Computed values

crystal & symmetry & system & theory & remark & vertical absorption energy for exciting a valence band electron to the defect at charge 0 [eV] \\
\hline
hafnium zirconate (HfZrO4) & Pc & missing Hf atom (VHf), net magnetization 0 μB (q = 0), 1 μB (q = -1) & DD-r²SCAN & the same atoms are lower as another defect; a lower electronic state was found; the host also self-traps holes; such values missed their lab check & 5.96 \\